First-principles data

We ran HSE on PbFe₄As₁₀O₂₂ (P1̄) (under biaxial strain of -0.5% in the (001) plane) (remark: not the ground state) and found that its magnetization M is 0.54 μ_B/atom. We ran r²SCAN on BaCrS₂ (P4/nmm) (under biaxial strain of -1.5% in the (001) plane) and found that its magnetization M is 1.00 μ_B/atom.